First-principles data

[G0W0 from r2SCAN (with r2SCAN's spin-orbit coupling added)] Hg3Te2I2 in C2: calculated direct QP gap (G₀W₀+SOC) = 2.40 eV, calculated G0W0+SOC direct–fundamental gap difference = 0.00 eV